{"formula": "ordered ZnSe0.5S0.5", "sg": "P3m1", "xc": "r2SCAN meta-GGA", "calculated smallest direct gap [eV]": 2.013}
{"formula": "VCuSSe", "sg": "Pmm2", "xc": "LAK", "net magnetic moment [μB/atom]": 0.50}
{"formula": "PbCsI2Br", "sg": "Pmmm", "case": "started as Pmmm", "xc": "HSE03", "calculated band gap [eV]": 2.64}
{"formula": "CuBa", "sg": "Pm-3m", "xc": "MACE-MPA-0 (machine-learned potential)", "volume [Å³/atom]": 31.2}
{"formula": "ordered Mg0.5Zn0.5O", "sg": "Imma", "xc": "MACE-MPA-0 (machine-learned potential)", "formation energy [eV/atom]": -2.14}
{"formula": "B2NAs", "sg": "Pmm2", "xc": "PBE+D4", "calculated band gap [eV]": 0.00}
{"formula": "ScZnAlO4", "sg": "R3m", "case": "+1.5% biaxial strain in the (0001) plane, other dimensions held", "xc": "rigid-ion Morse (force field)", "energy relative to the unstrained cell [meV/atom]": 6.497, "mean in-plane stress, positive in tension [GPa]": 6.256}
{"formula": "ordered Si0.5Sn0.5", "sg": "I-4m2", "case": "at 6 GPa", "xc": "WC", "calculated band gap [eV]": 0.00}